{"compound": "CsSmO2", "space_group": "P63/mmc", "method": "full matrix elements in PBEsol, on HSE06's bands", "μe from full e–ph matrix elements [cm² V⁻¹ s⁻¹]": 44}